compound & space group & case & theory & remark & result \\
\hline
(101) facet of SiO$_2$ (α-cristobalite) terminated by NH$_2$ at an areal density of 4.9 nm⁻² & - & band of the symmetric N-H stretch of NH2 bonded to Hf and Si (one mode per cell) at the reacting site after the step N-H* + HfCl4 → N-HfCl3* + HCl, cell area 1.6 nm² & rev-vdW-DF2 & one of several forms of this termination; the product may have lower forms & mean length of the bonds involved in the stretch 1.035 Å \\
gaseous SF6 & - & name: sulfur hexafluoride & binary-encounter-Bethe (BEB) theory on Hartree-Fock orbitals with an ωB97M-V threshold & its ionization threshold is unsure & peak electron-impact TICS 7.92 Å² \\
a-HfO$_2$ (6.7 OH/nm²) & - & reaction O-H* + Hf(NMe2)4 → O-Hf(NMe2)3* + HNMe2 (Hf(NMe2)4 = tetrakis(dimethylamido)hafnium) at a full inhibitor layer of hexanethiol (bound by HexSH + OH* → C6H13S* + H2O; 4.2 per nm²), 1.19 nm² supercell & r2SCAN+rVV10 & not checked against measurements; a higher saddle may lie on the way; one patch of a glass that a learned potential made; the top may be a constrained point on the way into the layer & transition-state energy referenced to the reactants at infinite separation 1.98 eV; increase in TS energy caused by the inhibitor, relative to the uninhibited surface, each at its best site 4.04 eV \\
Si(100)-2×1 fully covered by Br-Si-Si-Br dimers & - & one impact of a neutral 5 eV H atom, incident along the normal, aimed at a point 0.1 Å from the highest Si atom, on a line that passes 0.77 Å from Br 2.1 Å above the top and 0.10 Å from Si at the top, slab at 0 K, depths below the host's highest atom, negative above it & r2SCAN molecular dynamics & the total energy wasn't well conserved; one trajectory, not a mean & E$_k$(slab) after 13.3 fs 0.16 eV; E$_k$(slab) after 15.5 fs 0.18 eV; E$_k$(slab) after 16.2 fs 0.22 eV; E$_k$(slab) after 41.7 fs 0.40 eV; E$_k$(slab) after 74.4 fs 0.82 eV; E$_k$(slab) after 108.9 fs 1.01 eV \\
amorphous AlN with one added Mo atom & - & defect charge 0, energetically preferred site of each cell, arithmetic mean over cells & r2SCAN & not checked against measurements; a learned potential made the glass & heat of solution relative to bulk Mo 3.50 eV; solution energy relative to an isolated Mo atom -2.12 eV \\
the gas-phase ligand exchange IrCp(CO)2 + AlCl3 → IrCl(CO)2 + AlCpCl2 & - & - & CCSD(T)//ωB97X-D3(BJ) & not checked against measurements & ΔH of reaction at 298 K 171.1 kJ/mol \\
orthorhombic GeAsSe & Pnna & P at an interstitial site & G0W0@r2SCAN + r2SCAN+rVV10 relaxation energies & a lower state may be missing; the guest may have taken a host atom's site; a charge may not be stable; not converged with the cell's size; not checked against measurements & charge-state transition level (2+/+) referenced to the VBM 0.56 eV \\
Ru & P63/mmc & free-standing 0.94 nm thick (10-10) film, 8 atomic layers, both faces Ru-terminated and cut 0.78 Å above the next layer, 300 K, current along [1-210] & RPBE on rescaled r2SCAN geometries & not checked against measurements; functionals differ widely on its moments & ballistic-limit G/W 16.2 G₀/nm; ballistic conductance normalised to cross-sectional area 1.33 ×10¹⁵ S/m²; conductance per unit cross section relative to bulk in the ballistic limit 0.926; electrical conductivity normalized to the bulk value for the same constant relaxation time 0.665; G↑/(G↑ + G↓) in the ballistic limit (↑ = majority spin) 50 % \\
reaction of MoO$_2$F$_2$ with Si$_2$H$_6$ to form MoO$_2$(SiH$_3$)F and SiH$_3$F in the gas phase & - & - & transition-state theory with Eckart tunneling on PBE0-D3(BJ)//ωB97X-D3(BJ) & not checked against measurements & log10 of the high-pressure-limit rate constant (cm³ molecule⁻¹ s⁻¹) at 100 °C -31.8; log10 of the high-pressure-limit rate constant (cm³ molecule⁻¹ s⁻¹) at 200 °C -28.1; log10 of the high-pressure-limit rate constant (cm³ molecule⁻¹ s⁻¹) at 300 °C -25.7; log10 of the high-pressure-limit rate constant (cm³ molecule⁻¹ s⁻¹) at 400 °C -24.0 \\
amorphous InGaZnO4 & - & In atom (bonded to 5 O; 3.52 Å from the defect) at an O vacancy holding one H (charge +1; as H on metal; the missing O was bonded to 2 In and 1 Ga; nearest metals Ga at 1.9 Å, In at 2.1 Å, In at 2.7 Å, In at 3.5 Å and In at 3.6 Å) & HSE06 on r2SCAN geometries & such values missed their lab check, which had only other elements; a learned potential made the glass & ¹¹⁵In nuclear quadrupole coupling constant (C_Q) 147 MHz \\
transition structure for RuO$_2$(HCOO)(OH) formation by gas-phase addition of HCHO to RuO$_4$ & - & singlet PES & ωB97X-D3(BJ) & spin-contaminated & breaking H–C bond length 1.24 Å; bond order (Mayer) of the H–C bond undergoing cleavage 0.64; H-O distance (forming bond) 1.37 Å; forming-bond H-O Mayer BO 0.32; C-O distance (forming bond) 2.41 Å; forming-bond C-O Mayer BO 0.12 \\
orthorhombic ZrCuSi & Pnma & after r2SCAN structural relaxation, unit cell with b < a < c & r2SCAN + Boltzmann transport with a constant mean free path & this method missed its lab check & Hall carrier density at 295 K from the absolute value of the average Hall coefficient 2.20 ×10²² cm⁻³; 295 K Hall mobility per nm of MFP 1.46 cm²/Vs \\